Calculated properties

reaction Rh(CH3C(O)CHC(CH2)O)(cod)* → Rh(cod)* + CH3C(O)CHC(CH2)O* on Rh(211), cod: 1,5-cyclooctadiene by RPBE//rev-vdW-DF2 (remark: this method puts whole depositions too far uphill) => energy of reaction with all species adsorbed separately -0.90 eV
dissociative electron attachment to gas-phase IrH(PF3)2 yielding H⁻ and Ir(PF3)2 by B2GP-PLYP-D3(BJ)//ωB97X-D3(BJ) (remark: not checked against measurements) => 0 K thermochemical threshold energy 2.62 eV
HNEt2 adsorbed on TiN(111), with a full layer of NH in the places of the next N, adsorbed as the whole molecule, 1.08 per square nanometre by r²SCAN+rVV10 (remark: an idealized termination) => sum of the net atomic Bader charges over the adsorbate -0.01 e, ΔWF on adsorption 0.28 eV
clean molybdenum (110) surface, GaCl3 adsorbed on a full inhibitor layer of butanethiol (bound by BuSH → C4H9S* + ½ H2; 5.9 per nm²), less one molecule per cell,, in-plane cell area 1.54 nm² by r²SCAN+rVV10 => nearest-neighbour distance from the molecule's Ga to inhibitor H 2.10 Å, height of the precursor Ga atom above the topmost heavy atom of the undisturbed layer 1.7 Å, net charge of the adsorbed molecule by Bader charge analysis -0.08 e
gaseous SbH2(OMe), name: dihydrido(methoxo)antimony by ωB97M-V without VV10//ωB97X-D3(BJ) (remark: not checked against measurements) => static isotropic electronic polarizability α_iso 8.94 Å3
e + ReBr4 → Br + ReBr3+ + 2e (dissociative ionization, gas phase) by CCSD(T)//ωB97X-D3(BJ) (remark: not checked against measurements) => 0 K thermochemical threshold energy 10.62 eV
wurtzite gallium(III) nitride, Fe_Ga–H_i complex, charge +1, C3v symmetry, local vibrational mode: the highest of 3, mainly a stretch of N-H by r2SCAN => harm. freq. 3441 cm-1, harmonic frequency with the defect's H replaced by D 2508 cm-1, harmonic vibrational frequency with one ¹⁴N atom 1.02 Å from the defect's H replaced by ¹⁵N 3434 cm-1
elementary step HCpEt* → CpEt* + H* on the (0001) surface of cobalt, EtCpH: 1-ethylcyclopentadiene by RPBE//rev-vdW-DF2 (remark: not checked against measurements) => energy of reaction with all species adsorbed separately -0.60 eV
the gas-phase reaction VEt4 → VHEt3 + C2H4 by CCSD(T)//PBE0-D3(BJ) (remark: not checked against measurements) => heat of reaction at 298 K (ΔH, negative if exothermic) 132.0 kJ mol⁻¹
MoSi2-type Zr2Pd (I4/mmm, no. 139) by PBEsol + Boltzmann transport with electron-phonon scattering (remark: the same calculation in r2SCAN missed its lab check) => ρ_ph along the a axis at 295 K 19.4 micro-ohm cm, c-axis phonon-limited resistivity at 295 K 21.2 micro-ohm cm, resistivity due to phonon scattering at T = 295 K (1/σ_avg, with σ averaged over directions) 20.0 micro-ohm cm, EMFP at 295 K (ρλ product / phonon-limited resistivity) 6.25 nm
rutile stannic oxide, N_O–Va_O complex, charge state +2, total spin 1/2, approximate point group C2v by r²SCAN on HSE06 geometries => N↑ − N↓ summed over all N atoms 0.92 electrons, N↑ − N↓ summed over all O atoms 0.11 electrons, N↑ − N↓ summed over all Sn atoms -0.03 electrons
isolated neutral Cr–Rh atom pair, for the lowest-energy unrestricted determinant found by scalar-relativistic r²SCAN => expectation value of S² at a separation of 1.2 Å 3.76, expectation value of S² at a separation of 1.3 Å 3.76, expectation value of S² at a separation of 1.4 Å 3.77, expectation value of S² at a separation of 1.5 Å 3.78, expectation value of S² at a separation of 1.6 Å 3.94, expectation value of S² at a separation of 1.8 Å 4.02